YCuAu intermetallic in P6̄m2 was studied in r2SCAN, where its average Bader volume per Y atom equals 15.5 Å^3, its average Bader volume per Cu atom equals 17.7 Å^3 and its average Bader volume per Au atom equals 26.8 Å^3.

Within r²SCAN+rVV10, Cs₂(SeH)I in P2₁/m is found to have an average Bader volume per Cs atom of 38.4 Å^3, an average Bader volume per H atom of 7.5 Å^3, an average Bader volume per Se atom of 41.7 Å^3 and an average Bader volume per I atom of 51.6 Å^3.

Within r2SCAN, VRh3Ga2 in P4/mmm is found to have an average Bader volume per V atom of 10.1 Å^3, an average Bader volume per Rh atom of 16.7 Å^3 and an average Bader volume per Ga atom of 10.7 Å^3.

Within r2SCAN, Cs3As5O9 in P31m is found to have an average Bader volume per Cs atom of 38.2 Å^3, an average Bader volume per As atom of 20.0 Å^3 and an average Bader volume per O atom of 17.6 Å^3.